Calculated properties

Task: estimate the PET-OMat-S (machine-learned potential) result for Y₂GeSnO₇ (Cm) (-2.25% biaxial strain parallel to (010), zero out-of-plane strain).
Answer: E_strain 11.99 meV atom⁻¹ and average of the two in-plane principal stresses (tension taken as positive) -5.629 GPa

Q: What does PBE give for barium yttrium tantalum oxide (Ba₂YTaO₆) (Fm-3m) (+1% [110] uniaxial strain)?
A: The E_strain is 0.798 meV atom⁻¹ and the uniaxial stress σ (positive in tension) is 1.828 GPa.